* Ag3CuIn2 (space group Pm, #6), [001]–[010] shear strain: +2.25%: vdW-DF3-opt1 density of states within about 0.2 eV of the Fermi energy 0.267 states/eV per atom, strain energy Es 1.072 meV/atom, σ_shear 0.770 GPa
* ZnGeN2 (space group R3m, #160): PET-MAD-S 1.6 (machine-learned potential) arithmetic mean of the Voigt and Reuss shear moduli 88.44 GPa, E_VRH 224.0 GPa, C11 304.1 GPa, C12 108.0 GPa, C13 71.25 GPa, C33 327.1 GPa
* Nb5Ag (space group Cmmm, #65), uniaxial [100] strain of +1.5%: r2SCAN meta-GGA calculated band gap Eg 0.00 eV
* MnCo2Pb3 (space group Cmmm, #65): HSE06 hybrid DFT (remark: without LO-TO splitting) highest Γ-point phonon frequency 217 cm⁻¹